PET-OMat-S (machine-learned potential) run on NbIr₂Co [Cmcm] finished: shear modulus (VRH average) = 135.5 GPa, Young's modulus (Voigt–Reuss–Hill average) = 348.0 GPa, polycrystalline Poisson's ratio ν (Hill average) = 0.284, longitudinal wave velocity of the polycrystalline aggregate = 5.360 km/s, polycrystalline transverse sound velocity = 2.944 km/s, ΘD (elastic) = 403.2 K
MACE-MPA-0 (machine-learned potential) run on Fe₂Au₆Ni [C2/m] finished: shear modulus (VRH average) = 37.25 GPa, Young's modulus (Voigt–Reuss–Hill average) = 102.6 GPa, polycrystalline Poisson's ratio ν (Hill average) = 0.377, longitudinal wave velocity of the polycrystalline aggregate = 3.491 km/s, polycrystalline transverse sound velocity = 1.552 km/s, ΘD (elastic) = 206.3 K
PET-OMAD-S (machine-learned potential) run on ZnHgSSe [P2/m] finished: shear modulus (VRH average) = 30.83 GPa, Young's modulus (Voigt–Reuss–Hill average) = 82.34 GPa, polycrystalline Poisson's ratio ν (Hill average) = 0.336, longitudinal wave velocity of the polycrystalline aggregate = 3.936 km/s, polycrystalline transverse sound velocity = 1.958 km/s, ΘD (elastic) = 243.2 K
MACE-MPA-0 (machine-learned potential) run on La₄In₂O [I4/mmm] finished: shear modulus (VRH average) = 20.88 GPa, Young's modulus (Voigt–Reuss–Hill average) = 55.18 GPa, C11 = 86.82 GPa, C12 = 36.70 GPa, C13 = 35.06 GPa, C33 = 77.91 GPa